Calculated properties

| crystal | space group | system | method | remark | result |
|---|---|---|---|---|---|
| Ba2SeH2 | P-3m1 | - | BLYP | - | hole mass (harmonic mean over directions) 0.695 m_e; shear modulus (Hill average) 18.60 GPa; Young's modulus (Hill average) 46.08 GPa; elastic constant C11 50.76 GPa; elastic constant C12 14.93 GPa |
| In₃GaBi₄ | #215 | Si_Ga center, 1/4 substitution | DFT (PBEsol) | - | substitution energy 0.86 eV |
| Zr₃NbBi | #12 | - | DFT (PBEsol) | - | energy of formation -0.16 eV per atom |
| Sn₂Cr₃Se₈ | #12 | V_Se⁰ center (next to 2 Cr and 1 Sn), cell size N_atoms = 26 | DFT-LDA | - | density of states within about 0.4 eV of the Fermi level 0.346 states/eV per atom; spin polarisation near the Fermi level 36.79 %; net spin moment of the cell 16.77 μB; largest spin moment on one atom 2.997 μB |
| CsTlBr4 | P212121 | Se substituting for Br (site 1 of 4), 6.25% Se | r2SCAN meta-GGA | - | calculated widest gap near the Fermi level 0.293 eV |
| BeAg2SnTe4 | I-42m | (100) surface, 15.1 Å film | HSE06 hybrid DFT | doubtful: it includes the strain energy of another functional's geometry | surface energy 0.42 J/m² |
| YO2 | C2/m | (010) surface, 9.3 Å film | HSE06 hybrid DFT | - | surface energy 1.40 J/m² |
| La₂Al₂Ge | #63 | - | r2SCAN+SOC | - | energy of formation -0.72 eV per atom |